Task: estimate the DFT-r2SCAN result for CuLuPbS2Se (space group Cmcm, no. 63).
Answer: Cu 3d PDOS per atom integrated over occupied states 9.7, occupied Cu 3d band centre relative to the VBM -2.07 eV, Se 4p PDOS per atom integrated over occupied states 4.7, occupied Se 4p band centre relative to the VBM -3.01 eV, S 3p PDOS per atom integrated over occupied states 4.8 and occupied S 3p band centre relative to the VBM -3.01 eV

Task: estimate the DFT-r2SCAN result for AuRh2Si (space group P4/mmm, no. 123).
Answer: Rh 4d PDOS per atom integrated over occupied states 8.4, occupied Rh 4d band centre relative to E_F -2.85 eV, Au 5d PDOS per atom integrated over occupied states 9.7, occupied Au 5d band centre relative to E_F -4.13 eV, Si 3p PDOS per atom integrated over occupied states 2.6 and occupied Si 3p band centre relative to E_F -5.20 eV

Q: What does DFT-r2SCAN give for AuCuS2Se2 (space group P21/m, no. 11)?
A: The S 3p PDOS per atom integrated over occupied states is 4.4 and the occupied S 3p band centre relative to the VBM is -4.00 eV.

Task: estimate the DFT-r2SCAN result for SrIrIn6 (space group P4/mmm).
Answer: Ir 5d PDOS per atom integrated over occupied states 8.2, occupied Ir 5d band centre relative to E_F -2.30 eV, In 5s PDOS per atom integrated over occupied states 1.1, occupied In 5s band centre relative to E_F -5.81 eV, In 5p PDOS per atom integrated over occupied states 2.1 and occupied In 5p band centre relative to E_F -3.11 eV

Q: What does r²SCAN+U give for Co3FeLa4O12 (space group P-1, no. 2)?
A: The Fe 3d PDOS per atom integrated over occupied states is 5.6, the occupied Fe 3d band centre relative to the VBM is -5.72 eV, the O 2p PDOS per atom integrated over occupied states is 4.9 and the occupied O 2p band centre relative to the VBM is -2.64 eV.

Q: What does DFT-r2SCAN give for Ag5PS4Te2 (space group Amm2, no. 38)?
A: The Ag 4d PDOS per atom integrated over occupied states is 9.9, the occupied Ag 4d band centre relative to E_F is -3.93 eV, the P 3p PDOS per atom integrated over occupied states is 2.8, the Te 5s PDOS per atom integrated over occupied states is 1.9, the occupied Te 5s band centre relative to E_F is -11.30 eV and the Te 5p PDOS per atom integrated over occupied states is 4.5.

Task: estimate the r²SCAN+rVV10 result for FeRb4Se4 (space group P42/nmc, no. 137).
Answer: Rb 4p PDOS per atom integrated over occupied states 6.0, occupied Rb 4p band centre relative to E_F -10.82 eV, Fe 3d PDOS per atom integrated over occupied states 6.3, occupied Fe 3d band centre relative to E_F -3.68 eV, Se 4p PDOS per atom integrated over occupied states 5.0 and occupied Se 4p band centre relative to E_F -1.50 eV

Task: estimate the DFT-r2SCAN result for CaAuIn (space group P-62m).
Answer: Au 5d PDOS per atom integrated over occupied states 9.7, occupied Au 5d band centre relative to E_F -4.95 eV, In 5s PDOS per atom integrated over occupied states 1.5, occupied In 5s band centre relative to E_F -5.48 eV, In 5p PDOS per atom integrated over occupied states 2.6 and occupied In 5p band centre relative to E_F -2.55 eV

Q: What does DFT-r2SCAN give for Ga7La2Zn (space group P-4m2, no. 115)?
A: The Ga 4s PDOS per atom integrated over occupied states is 1.0, the occupied Ga 4s band centre relative to E_F is -7.15 eV, the Ga 4p PDOS per atom integrated over occupied states is 2.2 and the occupied Ga 4p band centre relative to E_F is -3.75 eV.

Q: What does DFT-r2SCAN give for PtRhTi2 (space group P4/mmm, no. 123)?
A: The Ti 3d PDOS per atom integrated over occupied states is 2.8, the occupied Ti 3d band centre relative to E_F is -2.21 eV, the Rh 4d PDOS per atom integrated over occupied states is 8.3, the occupied Rh 4d band centre relative to E_F is -3.06 eV, the Pt 5d PDOS per atom integrated over occupied states is 8.9 and the occupied Pt 5d band centre relative to E_F is -4.28 eV.

Q: What does DFT-r2SCAN give for La8SbSn5 (space group I-4, no. 82)?
A: The Sn 5p PDOS per atom integrated over occupied states is 3.0, the occupied Sn 5p band centre relative to E_F is -1.60 eV, the Sb 5s PDOS per atom integrated over occupied states is 1.5, the occupied Sb 5s band centre relative to E_F is -9.37 eV, the Sb 5p PDOS per atom integrated over occupied states is 3.7 and the occupied Sb 5p band centre relative to E_F is -2.63 eV.

Task: estimate the DFT-r2SCAN result for AuRhZr6 (space group Pm-3, no. 200).
Answer: Zr 4d PDOS per atom integrated over occupied states 3.1, occupied Zr 4d band centre relative to E_F -1.38 eV, Rh 4d PDOS per atom integrated over occupied states 8.3, occupied Rh 4d band centre relative to E_F -2.46 eV, Au 5d PDOS per atom integrated over occupied states 9.4 and occupied Au 5d band centre relative to E_F -5.20 eV

Q: What does DFT-r2SCAN give for Sc4Au5In (space group P4/mmm)?
A: The Sc 3d PDOS per atom integrated over occupied states is 1.9, the occupied Sc 3d band centre relative to E_F is -2.57 eV, the Au 5d PDOS per atom integrated over occupied states is 9.6, the occupied Au 5d band centre relative to E_F is -5.18 eV, the In 5s PDOS per atom integrated over occupied states is 1.4 and the occupied In 5s band centre relative to E_F is -5.41 eV.

Q: What does DFT-r2SCAN give for AgGaZn6 (space group R-3, no. 148)?
A: The Ga 4p PDOS per atom integrated over occupied states is 3.4 and the occupied Ga 4p band centre relative to E_F is -4.15 eV.

Task: estimate the r²SCAN+rVV10 result for AsBa2BiMg (space group Cmc21, no. 36).
Answer: As 4s PDOS per atom integrated over occupied states 1.8, occupied As 4s band centre relative to the VBM -9.77 eV, As 4p PDOS per atom integrated over occupied states 4.9 and occupied As 4p band centre relative to the VBM -1.74 eV

Q: What does DFT-r2SCAN give for AgCa2 (space group C2/m, no. 12)?
A: The Ag 4d PDOS per atom integrated over occupied states is 9.9 and the occupied Ag 4d band centre relative to E_F is -5.14 eV.

Q: What does DFT-r2SCAN give for NbRhIrCu (space group F-43m)?
A: The Cu 3d PDOS per atom integrated over occupied states is 9.7 and the occupied Cu 3d band centre relative to E_F is -2.75 eV.

Q: What does r²SCAN+U give for MnO8P2Ti (space group R3, no. 146)?
A: The O 2p PDOS per atom integrated over occupied states is 5.0 and the occupied O 2p band centre relative to the VBM is -4.78 eV.

Task: estimate the r²SCAN+rVV10 result for C10H10FNO3S (space group P-1, no. 2).
Answer: N 2p PDOS per atom integrated over occupied states 3.6, occupied N 2p band centre relative to the VBM -5.84 eV, S 3p PDOS per atom integrated over occupied states 2.7, occupied S 3p band centre relative to the VBM -4.55 eV, F 2p PDOS per atom integrated over occupied states 5.3 and occupied F 2p band centre relative to the VBM -6.05 eV

Q: What does r²SCAN+U give for Br4O2PuRb2 (space group C2/m, no. 12)?
A: The O 2p PDOS per atom integrated over occupied states is 4.1, the occupied O 2p band centre relative to the VBM is -3.69 eV, the Br 4p PDOS per atom integrated over occupied states is 5.5 and the occupied Br 4p band centre relative to the VBM is -0.93 eV.

Q: What does r²SCAN+U give for La2NiO6Zn (space group C2/m, no. 12)?
A: The La 5d PDOS per atom integrated over occupied states is 1.1, the occupied La 5d band centre relative to the VBM is -2.58 eV, the La 4f PDOS per atom integrated over occupied states is 0.2, the occupied La 4f band centre relative to the VBM is -1.73 eV, the Zn 3d PDOS per atom integrated over occupied states is 9.9 and the occupied Zn 3d band centre relative to the VBM is -4.93 eV.

Task: estimate the DFT-r2SCAN result for CuNi4Zr (space group F-43m, no. 216).
Answer: Zr 4d PDOS per atom integrated over occupied states 3.3, occupied Zr 4d band centre relative to E_F -2.83 eV, Ni 3d PDOS per atom integrated over occupied states 8.9, occupied Ni 3d band centre relative to E_F -2.05 eV, Cu 3d PDOS per atom integrated over occupied states 9.7 and occupied Cu 3d band centre relative to E_F -2.80 eV

Q: What does DFT-r2SCAN give for Cu4ScTi (space group P4/mmm, no. 123)?
A: The Sc 3d PDOS per atom integrated over occupied states is 2.1, the occupied Sc 3d band centre relative to E_F is -2.25 eV, the Ti 3d PDOS per atom integrated over occupied states is 3.0, the occupied Ti 3d band centre relative to E_F is -2.00 eV, the Cu 3d PDOS per atom integrated over occupied states is 9.7 and the occupied Cu 3d band centre relative to E_F is -3.46 eV.

Task: estimate the r²SCAN+rVV10 result for P2Se6Te (space group R3, no. 146).
Answer: P 3p PDOS per atom integrated over occupied states 3.0, Te 5s PDOS per atom integrated over occupied states 2.0, occupied Te 5s band centre relative to the VBM -11.41 eV, Te 5p PDOS per atom integrated over occupied states 3.2, Se 4p PDOS per atom integrated over occupied states 4.3 and occupied Se 4p band centre relative to the VBM -2.42 eV

Q: What does DFT-r2SCAN give for Au3PtSn6 (space group P21/c, no. 14)?
A: The Pt 5d PDOS per atom integrated over occupied states is 9.0, the occupied Pt 5d band centre relative to E_F is -3.89 eV, the Au 5d PDOS per atom integrated over occupied states is 9.6, the occupied Au 5d band centre relative to E_F is -5.17 eV, the Sn 5s PDOS per atom integrated over occupied states is 1.6 and the occupied Sn 5s band centre relative to E_F is -7.13 eV.

Q: What does DFT-r2SCAN give for Hf2TiNi4Ge4 (space group Immm)?
A: The Hf 5d PDOS per atom integrated over occupied states is 3.1, the occupied Hf 5d band centre relative to E_F is -3.18 eV, the Ti 3d PDOS per atom integrated over occupied states is 3.0, the occupied Ti 3d band centre relative to E_F is -1.96 eV, the Ni 3d PDOS per atom integrated over occupied states is 8.9 and the occupied Ni 3d band centre relative to E_F is -2.44 eV.

Task: estimate the DFT-r2SCAN result for CdINiO6 (space group P-31c, no. 163).
Answer: O 2p PDOS per atom integrated over occupied states 5.0 and occupied O 2p band centre relative to the VBM -3.65 eV

Q: What does DFT-r2SCAN give for ScSeO4 (space group Pc)?
A: The Sc 3d PDOS per atom integrated over occupied states is 1.2, the occupied Sc 3d band centre relative to the VBM is -2.82 eV, the Se 4p PDOS per atom integrated over occupied states is 1.7, the occupied Se 4p band centre relative to the VBM is -5.67 eV, the O 2p PDOS per atom integrated over occupied states is 4.9 and the occupied O 2p band centre relative to the VBM is -2.88 eV.

Q: What does DFT-r2SCAN give for Ni3PtSi4 (space group P21/m, no. 11)?
A: The Ni 3d PDOS per atom integrated over occupied states is 8.9, the occupied Ni 3d band centre relative to E_F is -3.03 eV, the Pt 5d PDOS per atom integrated over occupied states is 8.9, the occupied Pt 5d band centre relative to E_F is -5.19 eV, the Si 3p PDOS per atom integrated over occupied states is 2.9 and the occupied Si 3p band centre relative to E_F is -4.86 eV.

Q: What does r²SCAN+rVV10 give for AuBi2Sn3Sr3 (space group P-62m, no. 189)?
A: The Bi 6s PDOS per atom integrated over occupied states is 1.8, the occupied Bi 6s band centre relative to E_F is -11.03 eV, the Bi 6p PDOS per atom integrated over occupied states is 4.1 and the occupied Bi 6p band centre relative to E_F is -2.36 eV.

Task: estimate the r²SCAN+rVV10 result for inverse perovskite Ba3OPb (space group Pm-3m, no. 221).
Answer: O 2p PDOS per atom integrated over occupied states 5.3 and occupied O 2p band centre relative to E_F -3.90 eV

Q: What does DFT-r2SCAN give for AlCrFeHf (space group F-43m, no. 216)?
A: The Al 3p PDOS per atom integrated over occupied states is 2.5 and the occupied Al 3p band centre relative to the VBM is -2.77 eV.